DFT results

[DFT (PBEsol)] La2CoAlO6 [R-3]: electron effective mass = 1.47 mₑ